DFT results

r2SCAN-D4//ωB97X-D3(BJ) run on the product complex of the gas-phase ligand exchange SiHCl3 + Al(CH3)3 → SiHCl2CH3 + Al(CH3)2Cl, singlet (remark: not checked against measurements) finished: H_rel (298 K, separated reactants as zero) = -129.9 kJ/mol
PBE0-D3(BJ)//ωB97X-D3(BJ) run on reactant complex of the gas-phase reaction Ru(chd)(CO)2 + SiH3OH → RuH(OSiH3)(chd)(CO)2, singlet; second reactant: a molecular model of a lone silanol, in its smallest model; surface modeled: silica; chd: 1,3-cyclohexadiene (remark: not checked against measurements) finished: H_rel (298 K, separated reactants as zero) = -116.2 kJ/mol
PBE0-D3(BJ)//ωB97X-D3(BJ) run on entrance-channel complex of the gas-phase Ga(C2H5)3 + HCOOH → Ga(C2H5)2(HCOO) + C2H6 protolysis, singlet (remark: not checked against measurements) finished: H_rel (298 K, separated reactants as zero) = -49.4 kJ/mol
r2SCAN-D4//ωB97X-D3(BJ) run on product complex (PC) for the abstraction TaCl5(g) + CH3(g) → TaCl4(g) + CH3Cl(g), doublet (remark: not checked against measurements; strong spin-orbit coupling is left out) finished: H_rel (298 K, separated reactants as zero) = -0.8 kJ/mol
PBE0-D3(BJ)//ωB97X-D3(BJ) run on intermediate of the gas-phase ligand exchange NbF5 + Al(N(CH3)2)3 → Nb(N(CH3)2)F4 + Al(N(CH3)2)2F, singlet, with both the old and the new bonds (remark: not checked against measurements) finished: H_rel (298 K, separated reactants as zero) = -168.4 kJ/mol
PW6B95-D3(BJ)//ωB97X-D3(BJ) run on intermediate formed when SnCl2 undergoes gas-phase ligand exchange with AlH3 to yield SnHCl and AlH2Cl, singlet, with both the old and the new bonds (remark: not checked against measurements) finished: H_rel (298 K, separated reactants as zero) = -135.1 kJ/mol
ωB97M-V//ωB97X-D3(BJ) run on the product complex of the gas-phase protolysis Ru(EtCp)(dmpd) + HI → Ru(EtCp)I + Hdmpd, singlet; Hdmpd: 2,4-dimethyl-1,3-pentadiene, dmpd: 2,4-dimethylpentadienyl (remark: not checked against measurements) finished: H_rel (298 K, separated reactants as zero) = -96.2 kJ/mol
r2SCAN-D4//ωB97X-D3(BJ) run on complex between the products CoCl(CO)3 and CH3CHCH2 of the gas-phase Co(CH2CHCH2)(CO)3 + HCl protolysis, singlet (remark: not checked against measurements) finished: H_rel (298 K, separated reactants as zero) = -53.3 kJ/mol
PW6B95-D3(BJ)//ωB97X-D3(BJ) run on intermediate of the gas-phase ligand exchange Al(CH3CH(CH3)O)(CH3)2 + Zn(C2H5)2 → Al(C2H5)(CH3)2 + Zn(CH3CH(CH3)O)(C2H5), singlet, with both the old and the new bonds (remark: not checked against measurements) finished: H_rel (298 K, separated reactants as zero) = -85.3 kJ/mol
ωB97M-V//ωB97X-D3(BJ) run on reactant complex of the gas-phase protolysis Al(CH3CH(CH3)O)(CH3)2 + HCl → Al(CH3)2Cl + CH3CH(CH3)OH, singlet (remark: not checked against measurements) finished: H_rel (298 K, separated reactants as zero) = -32.0 kJ/mol
PW6B95-D3(BJ)//ωB97X-D3(BJ) run on intermediate formed when Rh(CH2CHCH2)3 undergoes gas-phase ligand exchange with AlH3 to yield RhH(CH2CHCH2)2 and AlH2(CH2CHCH2), singlet, with both the old and the new bonds (remark: not checked against measurements) finished: H_rel (298 K, separated reactants as zero) = -107.3 kJ/mol
ωB97M-V//ωB97X-D3(BJ) run on reactant complex of the gas-phase ligand exchange NiCp2 + AlH3 → NiHCp + AlH2Cp, triplet (remark: not checked against measurements) finished: H_rel (298 K, separated reactants as zero) = -18.1 kJ/mol
ωB97M-V//ωB97X-D3(BJ) run on reactant complex of the gas-phase abstraction Ru(Me-amd)2(CO)2 + H → Ru(CH3NC(CH2)NCH3)(Me-amd)(CO)2 + H2, doublet; Me-amd: N,N'-dimethylacetamidinate (remark: not checked against measurements) finished: H_rel (298 K, separated reactants as zero) = 0.4 kJ/mol
PBE0-D3(BJ)//ωB97X-D3(BJ) run on product complex of the gas-phase ligand exchange AlH(CH3)2 + AlH3 → AlH2(CH3) + AlH2(CH3), singlet (remark: not checked against measurements) finished: H_rel (298 K, separated reactants as zero) = -154.2 kJ/mol
PW6B95-D3(BJ)//ωB97X-D3(BJ) run on product complex of the gas-phase ligand exchange Rh(CH2CHCH2)3 + SiH3N(CH3)2 → Rh(CH2CHCH2)2(N(CH3)2) + SiH3CH2CHCH2, singlet (remark: not checked against measurements) finished: H_rel (298 K, separated reactants as zero) = 84.5 kJ/mol
r2SCAN-D4//ωB97X-D3(BJ) run on intermediate formed when HI oxidatively adds to Ni(PF3)3 in the gas phase to afford NiHI(PF3)3, singlet, with both the old and the new bonds (remark: not checked against measurements) finished: H_rel (298 K, separated reactants as zero) = -85.0 kJ/mol